compound, symmetry, case, method, remark, result
rhombohedral CdIn4Bi4S (cadmium indium bismuth sulfide), "R3m, rhombohedral", -, PET-OMAD-S (machine-learned potential), without LO-TO splitting, highest optical phonon frequency at Γ 276 1/cm
rhombohedral MgCu2Te2 (magnesium copper telluride), "R-3m, rhombohedral", -, PET-OMAD-S (machine-learned potential), without LO-TO splitting, highest optical phonon frequency at Γ 275 1/cm
chalcopyrite silver indium telluride, -, "uniaxially strained by +2.25% along [110], zero transverse strain", PET-MAD-S 1.6 (machine-learned potential), -, frequency of the lowest Γ-point optical mode (negative values denote imaginary frequencies) 30.72 1/cm
trigonal Al3As3BiIn, "P3m1, trigonal", -, r2SCAN meta-GGA, -, theoretical density 4.949 g/cm^3; average nearest-neighbor distance 2.524 Å; a-axis lattice constant 4.195 Å; c-axis length 13.86 Å; mean distance d_avg of the 4 nearest atoms from the Bi site 2.674 Å
rhombohedral GeSbSe3, "R-3, rhombohedral", -, DFT-LDA, -, E_f -0.23 eV per atom
tetragonal intermetallic Sc3WRu4, "P4/mmm, tetragonal", -, HSE06 hybrid DFT, -, E_f -0.60 eV per atom
tetragonal As4CdSi2Zn, "I-4, tetragonal", -, WC, -, hole effective mass (harmonic mean over directions) 0.138 m_e
Cd2Si2PSbAs2, C2, -, HSE06 hybrid DFT, -, volume 24.7 A^3/atom
tetragonal AgLaMoO8W, "I-4, tetragonal", -, r²SCAN+rVV10, -, E_f -2.44 eV per atom
tetragonal As2La2O2PdZn, "P-4m2, tetragonal", -, GGA-PBEsol, -, compression modulus 84 GPa
monoclinic KLi2AcAs2 (potassium lithium actinium arsenide), "C2/m, monoclinic", -, HSEsol+SOC, -, computed energy band gap 1.41 eV
hexagonal TiVGe (titanium vanadium germanide), "P-62m, hexagonal", -, r2SCAN meta-GGA, -, E_f -0.56 eV per atom
rhombohedral AsCa2PS6, "R3, rhombohedral", (0001) plane strained biaxially by -0.5%, HSE12, -, computed smallest valence-to-conduction band gap at the same k-point 3.876 eV
cubic intermetallic HfRuRhGa, "F-43m, cubic", (001) plane strained biaxially by +3%, GGA-PBEsol, -, frequency of the lowest Γ-point optical mode (negative values denote imaginary frequencies) 152.9 1/cm
NaLaAuSb, F-43m, -, HSEsol, -, computed smallest valence-to-conduction band gap at the same k-point 0.612 eV
tetragonal intermetallic CaMgAu2Al, "I-4m2, tetragonal", -, r2SCAN meta-GGA, -, ρ(300 K) 14.3 uOhm cm